Calculated properties

Calculations on rutile TiO2 with 1 Ti replaced by Be and 1 oxygen vacancy in a supercell of 8 formula units (lowest-energy configuration in the search, zero-stress geometry, symmetry P1, a ≤ b along the parent rutile axes) with DFT (LDA) (remark: not checked against measurements; the cell is polar, so this may be a frozen ferroelectric's response; undoped rutile TiO2 comes out much too soft; includes local shifts around the defects) yield a point-charge polarization with formal ionic charges of 21.5 μC/cm2. Calculations on anatase TiO2 with 1 Ba for Ti and 2 Ta for Ti in 16 formula units (lowest arrangement found, stress-free, space group P1, the ideal anatase cell's axes a ≤ b) with DFT (PBEsol) (remark: not checked against measurements; the cell is polar, so this may be a frozen ferroelectric's response; includes local shifts around the defects) yield a point-charge polarization with formal ionic charges of 4.2 μC/cm2. With r2SCAN+rVV10, we obtain for a SrTiO3/BaZrO3 superlattice (perovskite structure, (001) orientation) (3 and 1 cation planes in turn, stress-free, space group Pc, pseudocubic axes a ≤ b) (remark: not checked against measurements; the cell is polar, so this may be a frozen ferroelectric's response; omits the quantum motion that keeps real SrTiO3 non-polar) a point-charge polarization with formal ionic charges of 18.5 μC/cm2. Calculations on rutile TiO2 with 1 Ti replaced by Mg and 1 oxygen vacancy in a supercell of 8 formula units (coherent (110) epitaxy on MoO2, most stable of the configurations tested, P1, ideal rutile setting with a ≤ b) with r2SCAN+rVV10 (remark: not checked against measurements; for one orientation of the dopants; the cell is polar, so this may be a frozen ferroelectric's response; undoped rutile TiO2 comes out much too soft; includes local shifts around the defects) yield a point-charge polarization with formal ionic charges of 12.6 μC/cm2. With DFT (PBEsol), we obtain for SrTiO3 perovskite with 2 Sc on Ti sites and 1 oxygen vacancy per 8 f.u. (lowest-energy configuration found, zero stress, space group P1, pseudocubic axes with a ≤ b ≤ c) (remark: not checked against measurements; the cell is polar, so this may be a frozen ferroelectric's response; omits the quantum motion that keeps real SrTiO3 non-polar; includes local shifts around the defects) a point-charge polarization with formal ionic charges of 7.9 μC/cm2. Calculations on a rutile TiO2 supercell (8 formula units) with 1 In and 1 Sb substituting for Ti atoms (minimum-energy configuration among those examined, no residual stress, sp. gr. Cm, rutile parent-cell axes (a ≤ b)) with DFT (LDA) (remark: not checked against measurements; the cell is polar, so this may be a frozen ferroelectric's response; undoped rutile TiO2 comes out much too soft; includes local shifts around the defects) yield a point-charge polarization with formal ionic charges of 11.4 μC/cm2. Calculations on a rutile TiO2 supercell (8 formula units) with 1 Al and 1 Sb substituting for Ti atoms (minimum-energy configuration among those examined, no residual stress, sp. gr. Cm, rutile parent-cell axes (a ≤ b)) with DFT (PBEsol) (remark: not checked against measurements; functionals disagree on whether it's polar; the cell is polar, so this may be a frozen ferroelectric's response; undoped rutile TiO2 comes out much too soft; includes local shifts around the defects) yield a point-charge polarization with formal ionic charges of 6.4 μC/cm2. Calculations on rutile TiO2 with 1 Sc for Ti and 1 V for Ti in 8 formula units (lowest arrangement found, stress-free, space group P1, the ideal rutile cell's axes a ≤ b) with r2SCAN+rVV10 (remark: not checked against measurements; the cell is polar, so this may be a frozen ferroelectric's response; undoped rutile TiO2 comes out much too soft; includes local shifts around the defects) yield a point-charge polarization with formal ionic charges of 15.5 μC/cm2.